Simulation summary

r2SCAN+rVV10 run on Mn2Ga2Se5, sheet, two layers, parallel, Se over Se finished: net magnetic moment μ = 1.11 μB per atom
PET-MAD-S 1.6 (machine-learned potential) run on PtAuIn₃ [P2/m], 1/1 SL finished: volume = 21.3 Å³/atom
PET-OMat-S+D3(BJ) (machine-learned potential) run on TiBr2I2 [Cmmm] finished: volume = 31.5 Å³/atom
MACE-MPA-0 (machine-learned potential) run on Zr₂SnPt [Amm2], 1/1 SL finished: E_f = -0.73 eV/atom
DFT (r2SCAN) run on LaPtCuZn₂ [P4/nmm] finished: N(E) within ~0.4 eV of EF = 0.544 states/eV per atom
DFT (r2SCAN) run on BaAgS₂ [Cmcm] finished: volume = 26.5 Å³/atom
TM run on Sr₂Au₃Al₄As [P4̄m2] finished: N(E) within ~0.4 eV of EF = 0.440 states/eV per atom
DFT-PBEsol run on ordered Cs₀.₅Rb₀.₅MgSb [P4mm] finished: elastic constant C33 = 26.16 GPa, elastic constant C44 = 8.28 GPa, Poisson's ratio (Voigt–Reuss–Hill average) = 0.242, longitudinal acoustic velocity (polycrystalline average) = 2.996 km/s, polycrystalline transverse sound velocity = 1.749 km/s, elastic-constant Debye temperature TD = 177.5 K